Calculated properties

crystal, symmetry, case, method, result
Zr₂PtCo₃Si₂Ge₂, Pmm2, 1/1 superlattice, hybrid DFT (HSE06), density of states within about 0.4 eV of the Fermi level 0.309 states/eV per atom
Pt₃Cu₂, R3̄m, -, DFT-PBEsol, calculated band gap 0.00 eV
PdAuIn₃, P2/m, 1/1 superlattice, DFT-PBEsol, volume 20.8 Å³ per atom
TiMnV4Mo2, Pmmn, 2 + 2 superlattice, PET-OMat-S (machine-learned potential), shear modulus (Hill average) 44.74 GPa; Young's modulus (Hill average) 124.2 GPa; Poisson's ratio (Hill average) 0.388; longitudinal speed of sound in a polycrystal 5.745 km/s; transverse speed of sound in a polycrystal 2.461 km/s; elastic Debye temperature 343.5 K
Zr₂MnZn, P4/mmm, -, LAK, reflectance at 589 nm 50.13 %; refractive index at 589 nm 4.162; extinction coefficient at 589 nm 2.596; refractive index at 193 nm 1.233; extinction coefficient at 193 nm 2.311
YGe₃, Cmcm, -, r²SCAN+SOC, density of states within about 0.4 eV of the Fermi level 0.301 states/eV per atom
TiRu₃Al₂, Cmmm, -, PET-MAD-S 1.6 (machine-learned potential), volume 13.7 Å³ per atom
chalcopyrite MgSnSb₂, -, -, DFT (r2SCAN), hole mass (harmonic mean over directions) 0.148 m_e